Computed values

Hf$_3$Zr$_2$C$_5$ (R-3m, No. 166) by DFT-LDA -> density of states within about 0.4 eV of the Fermi energy 0.158 states/eV per atom
C15 HfZn$_2$ (Fd-3m, No. 227), Nb-for-Hf substitution, 1 in 8 by DFT (PBEsol) (remark: doubtful) -> density of states within about 0.4 eV of the Fermi energy 0.871 states/eV per atom
orthorhombic platinum monosilicide (Pnma, No. 62), (010) face, 5.4 Å film by optB88-vdW -> density of states within about 0.4 eV of the Fermi energy 0.423 states/eV per atom
Be$_2$Cu (Fd-3m, No. 227) by BLYP -> density of states within about 0.4 eV of the Fermi energy 0.167 states/eV per atom
PtCu2 (Immm) by r2SCAN meta-GGA -> density of states within about 0.4 eV of the Fermi energy 0.421 states/eV per atom
Si$_7$C$_6$Ge (Imm2, No. 44), In-for-Si substitution (site 3 of 4), 7.14% In by DFT (PBE) (remark: doubtful: the k-mesh, or the interpolation on it, may be too coarse) -> density of states within about 0.4 eV of the Fermi energy 0.034 states/eV per atom
In2NAs (P3m1), Cd substituting for In (site 3 of 6), 16.7% Cd by WC -> density of states within about 0.4 eV of the Fermi energy 0.225 states/eV per atom
SrPtAs (P6$_3$/mmc, No. 194), (11-20) face, 8.6 Å film by DFT (PBE) -> density of states within about 0.4 eV of the Fermi energy 0.693 states/eV per atom